Simulation summary

hcp cadmium (P6₃/mmc, No. 194), external pressure of 1.5 GPa by DFT (PBEsol) => electronic DOS in a window of about ±0.2 eV centered on the Fermi energy 0.266 states/eV per atom
MnNi6Zn (P4/mmm) by DFT-LDA => electronic DOS in a window of about ±0.2 eV centered on the Fermi energy 1.387 states/eV per atom, spin polarization near the Fermi level 11.89 %, maximum spin magnetic moment on a single atom 2.389 μ_B
In₃Se (Imm2, No. 44) by hybrid DFT (HSE06) => electronic DOS in a window of about ±0.2 eV centered on the Fermi energy 0.267 states/eV per atom, average Fermi velocity 9.841 10⁵ m/s
HfV₆Mn₂ (C2/m, No. 12) by hybrid DFT (HSE06) => electronic DOS in a window of about ±0.2 eV centered on the Fermi energy 0.596 states/eV per atom